{"formula": "Li4CuNBr2", "sg": "Immm, No. 71", "case": "(1 0 0) facet, 7.3 Å film", "xc": "DFT (r2SCAN)", "mean nearest-neighbour (NN) spacing [angstrom]": 2.064, "geometric slab thickness excluding atomic radii [angstrom]": 6.077, "minimum atomic pair distance r_min [angstrom]": 1.751}
{"formula": "Mg-Y-Zn-Al compound MgY4Zn2Al", "sg": "R-3m, No. 166", "case": "(10-10) facet, 5.9 Å film", "xc": "HSEsol", "calculated energy band gap [eV]": 0.00}
{"formula": "Zn2SSe", "sg": "P1", "case": "neutral Zn-on-Se antisite (site 2 of 3), 36-atom cell, from the pure elements", "xc": "PBEsol+D3", "remark": "doubtful: it includes the strain energy of another functional's geometry", "defect formation enthalpy ΔH_f [eV]": 5.26}
{"formula": "copper manganese bismuth selenide (CuMnBiSe3)", "sg": "P2_1/m, No. 11", "case": "(1 0 0) facet, 15.1 Å film", "xc": "hybrid DFT (HSE06)", "remark": "not the ground state", "surface energy γ [J m-2]": 0.11}
{"formula": "barium iridium gallium nitride (Ba2IrGaN)", "sg": "P4/mmm, No. 123", "xc": "PET-OMat-S (machine-learned potential)", "enthalpy of formation [eV/atom]": -0.44}
{"formula": "Ti4GaC2As", "sg": "P-6m2, No. 187", "case": "(11-20) facet, 4.6 Å film", "xc": "hybrid DFT (HSE06)", "remark": "doubtful: it includes the strain energy of another functional's geometry", "surface energy γ [J m-2]": 2.35}
{"formula": "barium palladium phosphide (BaPd2P2)", "sg": "Cmme, No. 67", "xc": "DFT (PBEsol)", "a [angstrom]": 6.150, "unit-cell edge length b [angstrom]": 6.156, "c-axis lattice parameter [angstrom]": 9.843}
{"formula": "fluorite-type AuAl2", "xc": "PET-OMat-S (machine-learned potential)", "enthalpy of formation [eV/atom]": -0.44, "experimental value": "formation enthalpy = -30.2 kcal/mol (298 K)"}